Computed values

crystal  case  functional  remark  interatomic potential at 0.6 Å [eV]  interatomic potential at 0.7 Å [eV]  interatomic potential at 0.8 Å [eV]  interatomic potential at 0.9 Å [eV]  interatomic potential at 1 Å [eV]  interatomic potential at 1.1 Å [eV]
single gas-phase pair of neutral B and Cs atoms  lowest electronic state found, relative to the separate atoms  scalar-relativistic Hartree-Fock  not checked against measurements  370.9  231.4  152.0  103.5  71.25  48.66